[MACE-MPA-0 (machine-learned potential)] TiAsH (F-43m): formation energy per atom = -0.09 eV per atom
[GGA-PBEsol] Mg3Cd2HgS6 (P3m1): electron effective mass = 0.17 mₑ
[HSE06 hybrid DFT] tetragonal Ga7PSb6 (I-4m2, #119) (remark: doubtful: it includes the strain energy of another functional's geometry): formation energy per atom = -0.26 eV per atom
[HSE06 hybrid DFT] monoclinic YCuZn (C2/m, #12): near-Fermi-level density of states (DOS, window half-width ≈ 0.2 eV) = 0.524 states/eV per atom
[SOGGA] ZnInGaSe2STe (P1) (remark: doubtful: it includes the strain energy of another functional's geometry): ΔE_mix vs. P1 ZnInGaSe3Te and P1 ZnInGaS3Te = 1.686 meV/atom
[DFT-LDA] trigonal HfWS2Te2 (P3m1, #156): near-Fermi-level density of states (DOS, window half-width ≈ 0.2 eV) = 0.443 states/eV per atom
[GGA-PBEsol] cubic Mg2AlNbO6 (Fm-3m, #225): k at 193 nm = 0.778, long-wavelength refractive index n∞ averaged over polarisation directions = 2.174, birefringence (ne − no) = 0.000
[WC] AgVF6 (C2/m) (remark: doubtful): hole eff. mass (directional harmonic avg.) = 1.554 mₑ
[SG4] rhombohedral Sc2PbSnO6 (R3, #146): static dielectric constant = 23.0
[r2SCAN+D3(BJ)-ATM] Rb4K2OTe2 (I4/mmm): average volume per atom = 35.4 Å^3/atom
[AM05] monoclinic AlB3P4 (Cm, #8), (010) plane strained biaxially by -0.8%: elastic strain energy = 1.863 meV/atom, ⟨σ∥⟩ (tension positive) = -2.760 GPa
[GGA-PBEsol] Cs2CaCl4 (I4/mmm): average volume per atom = 34.5 Å^3/atom